[r2SCAN] Cd3PBrI2 (Pm), +0.75% uniaxial strain parallel to [010]: frequency of the lowest Γ-point optical mode (negative values denote imaginary frequencies) = 23.62 cm^-1, mean clamped-ion dielectric constant = 4.834, directionally averaged long-wavelength refractive index = 2.199